Calculated properties

Formula & Symmetry & expt. & Theory & Remark & Result \\
\hline
8H-carborundum & - & SiC (4H, P63mc): density 3.21 g/cm³; SiC (cubic, F-43m): smallest direct gap 6.0 eV (300 K) & HSE06 & - & computed direct band gap 3.86 eV; ρ_calc 3.24 g/cc; ΔE vs. competing phases -276 meV atom⁻¹ \\
LaAgO2 & R-3m & - & r2SCANh & - & computed direct band gap 4.15 eV; computed band gap with SOC 3.99 eV; ρ_calc 5.97 g/cc; ΔE vs. competing phases -1 meV atom⁻¹ \\
BiSbS₃ & Pnma & - & HSE06 & - & computed direct band gap 1.78 eV; computed band gap with SOC 1.37 eV \\
rhenium tetraphosphide & P-1 & - & HSE06 & - & computed direct band gap 0.53 eV; computed band gap with SOC 0.22 eV \\
Cu₂ZnSiTe₂S₂ & Fmm2 & - & HSE06 & - & computed direct band gap 0.97 eV; computed band gap with SOC 0.96 eV \\
rubidium thulium double tungstate & P-3m1 & - & HSE06 & 4f levels left out & computed direct band gap 6.38 eV \\
Lu2O2(O2) & C2/m & - & HSE06 & - & computed direct band gap 5.96 eV; computed band gap with SOC 5.90 eV \\
ZrBr₂Cl₂ & P2/c & - & HSE06 & - & computed direct band gap 4.05 eV; computed band gap with SOC 3.99 eV \\